{"formula": "Al3Ga3N2Sb4", "sg": "P3m1", "xc": "PBEsol", "minimum optical phonon frequency ω_min at the Γ point (imaginary modes negative) [cm^-1]": 27.57}
{"formula": "GeSY", "sg": "P4/nmm", "xc": "LDA (VWN)", "density of states N(E) averaged over approximately E_F ± 0.2 eV [states/eV per atom]": 0.329}
{"formula": "HgLi2S2", "sg": "I4/mmm", "xc": "PET-OMat-S (machine-learned potential)", "ΔE_f [eV atom⁻¹]": -0.8}
{"formula": "Nb3Se2Ta", "sg": "P4mm", "xc": "HSE06+D3(BJ)", "volume per atom [Å³ per atom]": 17}